Computed values

Calculations on an O vacancy with added F near the interface of La-doped HfO2/SiO2 on Si(001) (0.2 Å into the amorphous HfO2 from interface 2, the first interface of SiO2 with HfO2) with HISS (remark: one site in one model; not checked against measurements) yield a binding energy (positive if bound) relative to a free F atom (charge +1 before and after) of 6.39 eV. With rev-vdW-DF2, we obtain for AlH(CH₃)Cl(a) → AlH(CH₃)(a) + Cl(a) on IrAl(110)-Al/Ir (remark: this method missed its lab check; a bond is so stretched that an adsorbate may be little more than its pieces) an activation barrier from the adsorbed reactant of 0.25 eV. Calculations on the Re_Mo defect in freestanding single-layer 2H-MoS₂ at −2% biaxial strain with HSE06 (remark: a charge is only barely stable; such values missed their lab check) yield a transition level above valence band (0/-1) of 2.46 eV, a transition level below conduction band (0/-1) of 0.04 eV and a transition level relative to the vacuum level (0/-1) of -3.82 eV. Calculations on an N atom (in C6H18HfN3; bonded to 2 C and Hf) of the adsorbed product of the step Hf(NMe2)4 → Hf(NMe2)3* + NMe2* on bare Ru(0001) (coverage 0.99 per nm²) with RPBE ΔSCF on r2SCAN+rVV10 geometries (remark: its lab check passed, but had no case like this; the product may have lower forms; the hole is probably overscreened in this small cell) yield a core-level N 1s binding energy (from the Fermi level, calibrated to one measured line) of 398.04 eV. Calculations on C₂H₄/α-cristobalite SiO₂(101) with 4.9 Si–CH₃ nm⁻² (coverage 0.61 per nm², intact) with r2SCAN+rVV10 yield a net Bader charge on the adsorbate of 0.01 e and a vacuum level shift on adsorption of -0.02 eV. Calculations on a slab model of the orthorhombic Pca21 ZrO₂ (101) surface (free-standing, 8 cation layers) (polar axis c, with 1 × (NH2⁻ added on the positive face and H⁺ added on the negative face) per 37 Å² cell) with r2SCAN+rVV10 (remark: not checked against measurements) yield a mean bond length in cation layer 7 (counted from the polarization's positive face) of 2.140 Å and a mean bond length in cation layer 8 (counted from the polarization's positive face) of 2.078 Å. With optB88-vdW//rev-vdW-DF2, we obtain for the surface reaction CH₃C* → CH₂C* + H* on the Si-terminated PtSi(011) surface (axes b < a < c) (remark: not checked against measurements; the surface itself rearranges) a reaction energy (each species adsorbed separately) of -0.06 eV. With r2SCAN+rVV10, we obtain for a SrRuO₃/t-BaTiO₃ (P4mm)/SrRuO₃ (001) junction with RuO₂-terminated electrodes at zero bias (short circuit) (17 cation planes thick, ending in BaO, cubic perovskite SrRuO3 strained to fit the film, abrupt single-domain model, with Pb in place of all the outermost cations at its top interface, polarized away from the top interface) (remark: not checked against measurements; a band edge is near the Fermi level in r2SCAN+rVV10, so carriers may spill into the film) an out-of-plane polarization in the film's middle as a share of the bulk's of 72 %. Calculations on an In atom (neighbours O at 2.16, 2.17, 2.18, 2.20, 2.22 and 2.31 Å; nearest metal Zn at 3.20 Å; 4.37 Å from the defect) at an O vacancy (charge +1; the missing O was bonded to 2 In and 1 Ga; nearest metals In at 1.8 Å, In at 2.1 Å, Ga at 2.3 Å, In at 3.0 Å and Ga at 3.4 Å) in amorphous In-Ga-Zn oxide (In:Ga:Zn = 3:2:1) with LAK on r2SCAN geometries (remark: not checked against measurements; a learned potential made the glass; it may ionize in a larger cell; the isotropic part lacks core polarization; this form is never the stable one in HSE06) yield an isotropic ¹¹⁵In hyperfine coupling of 64.7 MHz, a principal ¹¹⁵In hyperfine value (smallest in size) of 64.1 MHz, a principal ¹¹⁵In hyperfine value (middle in size) of 64.5 MHz and a principal ¹¹⁵In hyperfine value (largest in size) of 65.5 MHz. With r2SCAN + T-matrix and Boltzmann transport, we obtain for a carbon atom occupying a nitrogen lattice site in aluminum nitride (neutral, 1 unpaired electron, averaged over directions) (remark: this method missed its lab check; leaves out scattering by the defect's spin or reorientation) a lattice thermal conductivity at 300 K (1e17 defects/cm³) of 342 W/(m K), a lattice thermal conductivity at 300 K (1e18 defects/cm³) of 325 W/(m K), a lattice thermal conductivity at 300 K (1e19 defects/cm³) of 252 W/(m K), a lattice thermal conductivity at 300 K (1e20 defects/cm³) of 127 W/(m K) and a lattice thermal conductivity at 300 K (1e21 defects/cm³) of 36.4 W/(m K). With r2SCAN+rVV10//rev-vdW-DF2, we obtain for SiCl(CH₃)₂* dissociation to Si(CH₃)₂* + Cl* at the (111) surface of copper (remark: not checked against measurements) a reaction energy (each species adsorbed separately) of 0.01 eV. With harmonic transition-state theory on rev-vdW-DF2, we obtain for the reaction Mo(CH₂CHCH₂)* + O* → Mo* + CH₂CH(CH₂)O* on Mo(111) (remark: this method missed its lab check on barriers; the saddle has no imaginary mode on a rigid slab; the saddle is only one stage's, and another may be higher; DFT didn't follow the whole path) a log10 of the forward rate constant in s⁻¹ (200 °C, per site at unit coverages) of -10.2, a log10 of the forward rate constant in s⁻¹ (300 °C, per site at unit coverages) of -6.3, a log10 of the forward rate constant in s⁻¹ (400 °C, per site at unit coverages) of -3.6 and a log10 of the backward rate constant in s⁻¹ (300 °C, per site at unit coverages) of 7.3. Calculations on interstitial H in amorphous Ga-Zn oxide (Ga:Zn = 2:1) (mean over O sites bonded to 1 Ga + 3 Zn) with r²SCAN (remark: a learned potential made the glass; not checked against measurements) yield an energy relative to the average O site (charge +1) of -0.10 eV. Calculations on one HF molecule in hydrogenated amorphous silicon carbon nitride (SiCN:H) with 39 at.% H (model composition Si₃₆N₂₂C₂₈H₅₄) with PBE0-D3(BJ) on r2SCAN+rVV10 geometries (remark: not checked against measurements; the glass is a bond-switching model; for the intact gas, which may also react with the glass; in some cells a lower path may be missing, or the barrier is only a lower bound for its path, or the top is approximate, as no saddle converged, or what the saddle joins is unconfirmed) yield a barrier to permeation (highest point of the easiest path through the glass, relative to the free gas, median over 5 cells) of -0.10 eV and a barrier to diffusion (highest point of the easiest path through the glass, relative to the lowest site, median over 5 cells) of 0.63 eV. Calculations on a regular O atom near the interface of amorphous Al2O3 on β-Ga2O3(-201) (3.4 Å into the amorphous Al2O3 from interface 1, total charge +1, reaction: O-H → H on another O, sought towards the channel's middle) with r²SCAN (remark: one path at one site in one model; the reactants have a lower arrangement; only H's modes are counted, with one too many at the saddle; not checked against measurements) yield a zero-point correction to the forward barrier (with hydrogen) of -0.122 eV, a zero-point correction to the forward barrier (with deuterium) of -0.087 eV, a zero-point correction to the reverse barrier (with hydrogen) of -0.112 eV, a zero-point correction to the reverse barrier (with deuterium) of -0.079 eV, a zero-point correction to the reaction energy (with hydrogen) of -0.010 eV and a zero-point correction to the reaction energy (with deuterium) of -0.007 eV. With rev-vdW-DF2 on r2SCAN+rVV10 geometries, we obtain for the reaction Si-N + H2O → Si-OH + H-N of one molecule with one Si-N bond in Hf₂Si₂O₅N₂ glass (mean over 3 typical bonds) (remark: barely checked against measurements; a learned potential made the glass; probably about 0.2 eV too low, to judge by coupled cluster on molecules; the search is unsure in glasses with a metal; many such bonds gave no path; at some sites the attacked bond doesn't fully break; at some sites a higher saddle may lie on the way) a transition-state energy (relative to the free gas and the empty glass) of 1.58 eV. Calculations on the reaction HfCp2Cl2 → Hf(C5H5)2Cl* + Cl* (HfCp2Cl2 = dichlorobis(cyclopentadienyl)hafnium) at a full inhibitor layer of bis(dimethylamino)dimethylsilane (bound by SiMe2(NMe2)2 → SiC4H12N* + C2H6N*; 1.3 per nm²) on clean tungsten (110) surface (1.48 nm² cell, gas at 10 Pa) with transition-state theory on rev-vdW-DF2//r2SCAN+rVV10 (remark: not checked against measurements; its electronic state is in doubt; the inhibitors move aside, over an unknown barrier; with estimated vibrations) yield a log10 of the rate constant of the reaction from the adsorbed state in s⁻¹ (250 °C) of -0.7. Calculations on vacancy-mediated copper diffusion on the nitrogen sublattice in tetragonal titanium tantalum nitride (TiTaN₂) (I4₁/amd) (an ordered alloy) with r²SCAN (remark: this method missed its lab check; diffusion in real samples may be far faster) yield an activation energy of diffusion with equilibrium vacancies (against N2) of 4.18 eV. With LDA, we obtain for Ge-doped rutile TiO₂ (1 Ge replacing Ti in 8 formula units) ((001) film at -2% biaxial strain, space group C2/m, the ideal rutile cell's axes a ≤ b, single domain at 0 K and fixed strain) (remark: the same calculation in r2SCAN+rVV10 missed its lab check; undoped rutile TiO2 comes out much too soft) a mean static permittivity of 139, a static permittivity normal to the film of 127, a static permittivity along a of 144, a static permittivity along b of 144 and a static permittivity along c of 127. Calculations on the initial uptake of tetrakis(dimethylamido)hafnium after the inhibitor C6H6 (100 Pa; a full layer wherever it stays) on bare Ru(0001) vs. a-HfO₂ (6.7 OH/nm²) (precursor at 10 Pa) with transition-state theory on optB88-vdW//r2SCAN+rVV10 (no better than guessing on published processes) (remark: r2SCAN+rVV10 missed its lab check on sticking probabilities; first steps on ideal surfaces, not a film's selectivity; one patch of a glass that a learned potential made; this approach missed its lab check on selectivity; uptake on Ru(0001) is rough) yield a log10 of the uptake rate on Ru(0001) over that on HfO2 (150 °C) of -16.3. Calculations on an inhibitor layer of ethanethiol (bound by EtSH + OH* → C2H5S* + H2O) on amorphous Al₂O₃ with 7.2 OH/nm² (1.11 nm² cell, 0.9 molecules per nm²) with r2SCAN+rVV10 (remark: one patch of a glass that a learned potential made; the slab has a lower form) yield a highest occupied level of the slab (relative to vacuum) of -5.32 eV and a lowest unoccupied level of the slab (relative to vacuum) of -2.24 eV. Calculations on an O atom (bonded to 1 In, 2 Ga and 1 Zn; 3.28 Å from the defect) at interstitial H (charge +1; as a hydroxyl; nearest metals Ga at 2.4 Å, In at 2.5 Å, In at 2.7 Å, In at 2.9 Å and In at 3.0 Å) in amorphous InGaZnO4 with HSE06 on r2SCAN geometries (remark: such values missed their lab check; a learned potential made the glass; the sign means little, as η is near 1) yield a quadrupole coupling C_Q of ¹⁷O of -2.37 MHz. Calculations on the La adatom on Al/La-terminated C15 Al2La(111) (top atoms shifted to the lowest form found in the cut's own cell) with PBEsol (remark: the same calculation in r2SCAN missed its lab check on pure metals' adatoms) yield a migration barrier of 1.28 eV. Calculations on Ge–O bond cleavage in GeH₂(GeH₃)–OH (germanium cluster model) by H₃PO₄ in aqueous solution (3 further explicit waters, etchant at 1 mol/L, associative path) with ωB97M-V/SMD//B3LYP-D4 (remark: this method missed its lab check; no saddle was found, so a constrained structure stands in for it) yield a Gibbs energy of the second transition state relative to the separated reactants (Ge-O breaks, 25 °C) of 16.2 kJ/mol.